Q: What does r²SCAN give for rhombohedral Zr3Mo3SiC5 [R3m, No. 160]?
A: The Fermi-surface variation of the superconducting energy gap Δ calculated with r2SCAN is 106 %, the intrinsic coherence length ξ0 from r²SCAN is 54 nm, the defect-free London length λL with the r2SCAN functional is 106 nm, the r2SCAN product λ⟨ω²⟩ of EPC constant and mean square phonon frequency is 702 meV² and the logarithmic average phonon frequency ω_log is 23.2 meV.

Q: What does r²SCAN give for rhombohedral Ti2NbCN2 [R3m, No. 160]?
A: The Fermi-surface variation of the superconducting energy gap Δ calculated with r2SCAN is 50 %, the intrinsic coherence length ξ0 from r²SCAN is 104 nm, the defect-free London length λL with the r2SCAN functional is 72 nm, the r2SCAN product λ⟨ω²⟩ of EPC constant and mean square phonon frequency is 892 meV² and the logarithmic average phonon frequency ω_log in r2SCAN is 32.2 meV.

Q: What does r²SCAN give for rhombohedral Zr6N5 [R-3m, No. 166]?
A: The Fermi-surface variation of the superconducting energy gap Δ calculated with r2SCAN is 46 %, the intrinsic coherence length ξ0 is 85 nm, the defect-free London length λL with the r2SCAN functional is 62 nm, the r2SCAN product λ⟨ω²⟩ of EPC constant and mean square phonon frequency is 830 meV² and the logarithmic average phonon frequency ω_log in r2SCAN is 27.8 meV.

Q: What does r²SCAN give for Mo3C2 [R-3c]?
A: The Fermi-surface variation of the superconducting energy gap Δ calculated with r2SCAN is 21 %, the intrinsic coherence length ξ0 from r²SCAN is 5 nm, the defect-free London length λL with the r2SCAN functional is 70 nm, the r2SCAN product λ⟨ω²⟩ of EPC constant and mean square phonon frequency is 1329 meV² and the logarithmic average phonon frequency ω_log in r2SCAN is 16.6 meV.